First-principles data

- HfS2 [P-3m1], 1T polytype, in tension along [0001], other stresses relaxed: r2SCAN+rVV10 transverse strain perpendicular to the loading direction and to [2-1-10] at 12.5% tensile strain -0.1 %, transverse strain perpendicular to the loading direction and to [2-1-10] at 15% tensile strain -0.1 %